r²SCAN+rVV10 gives rhombohedral Ni₂AsI (R3m) (pressure: 1.5 GPa) a (V − V_0)/V_0 of -3.396 %.
rev-vdW-DF2 gives rhombohedral carbon diselenide (CSe₂) (R3̄c) a formation energy of 0.74 eV/atom.
HSE06+D3 gives rhombohedral sulfur (S) (R3̄) (pressure: 1.5 GPa) a lattice constant a of 10.57 angstrom, a cell parameter along the c axis of 4.160 angstrom, a crystallographic density D_x of 2.382 g/cm3, an average distance from each atom to its closest neighbor of 2.041 angstrom and an average nearest-neighbor distance at the 2-coordinate S site of 2.041 angstrom. Measurements on S (epsilon rhombohedral (S6 rings), R-3) at ambient pressure find a density of 2.14 g/cm³. Measurements on S (rhombohedral, S6 rings, R-3) at ambient pressure find a = 10.818, c = 4.28 Å (298 K, X-ray diffraction).
r2SCAN meta-GGA gives monoclinic silver carbonate (uniaxial strain ε = +0.75% along [100]) a strain-induced change in total energy of 0.010 meV atom⁻¹ and a uniaxial stress σ (positive in tension) of 0.270 GPa.
r2SCAN meta-GGA predicts that orthorhombic LiLa₂O₃H (Immm) (+1.5% [100]/[010] shear strain) has a hole effective mass (harmonic mean over directions) of 0.975 m_0, a strain-induced change in total energy of 0.562 meV atom⁻¹ and a σ_shear of 0.947 GPa.
HSE06 hybrid DFT gives monoclinic Ga₂ScAl₃N₄P₂ (Cm) (+1% biaxial strain parallel to (001)) an atomic volume of 14.5 Å^3/atom.
HSE06 hybrid DFT gives rhombohedral BiVCl₆ (R3̄) (uniaxial strain ε = -1% along [0001]) a calculated electronic band gap of 2.58 eV.
SevenNet-l3i5 (machine-learned potential) predicts that trigonal Ba₃Mg₂Cu₂As₄ (P3̄m1) has a bulk modulus K of 49 GPa.
MACE-MPA-0 (machine-learned potential) predicts that monoclinic Cu₄ZrSnSe₆ (Cm) has a Hill-averaged shear modulus G_H of 12.22 GPa, a Young's modulus E in the Hill approximation of 33.94 GPa, a Poisson's ratio ν_H in the Hill approximation of 0.389, a polycrystalline longitudinal elastic wave velocity v_l of 3.517 km s⁻¹, an aggregate shear-wave velocity V_S of 1.499 km s⁻¹ and a Θ_D (elastic) of 175.2 K.
DFT-LDA predicts that tetragonal Ca₂IrO₄ (I4/mmm) has a bulk modulus K of 182 GPa.
MACE-MPA-0 (machine-learned potential) predicts that hexagonal In₃Sn (P6₃/mmc) (remark: without LO-TO splitting) has a highest Γ-point phonon frequency of 96 cm⁻¹.
DFT (PBEsol) predicts that UPt2Al3 (P6/mmm) (remark: not the ground state) has a crystallographic density D_x of 11.50 g/cm3, an average distance from each atom to its closest neighbor of 2.675 angstrom, a lattice constant a of 5.310 angstrom, a cell parameter along the c axis of 4.193 angstrom and an average nearest-neighbor distance at the 6-coordinate Pt site of 2.597 angstrom.
r2SCAN meta-GGA predicts that orthorhombic Ba₂Lu₂O₅ (Ima2) (+0.75% biaxial strain parallel to (100)) has a lattice constant a of 16.47 angstrom, a cell parameter along the b axis of 6.371 angstrom, a cell parameter along the c axis of 6.187 angstrom, a crystallographic density D_x of 7.211 g/cm3, an average distance from each atom to its closest neighbor of 2.260 angstrom and a shortest Ba–neighbor distance in the first coordination shell of 2.660 angstrom.
SCAN gives Mg2LaTaO6 (C2/m) (remark: doubtful: it includes the strain energy of another functional's geometry) a formation energy of -3.16 eV/atom.
r2SCAN meta-GGA predicts that monoclinic Ge₁₀Sn₃SiC₂ (Cm) (uniaxial strain ε = +3.6% along [010]) has a maximum distance from Si to its first-shell neighbors of 2.018 angstrom and an average Poisson strain of -0.826 %.
vdW-DF-C09 gives tetragonal Ru₃Ni₂Cu (P4mm) a density of states within about 0.2 eV of the Fermi energy of 1.216 states/eV per atom.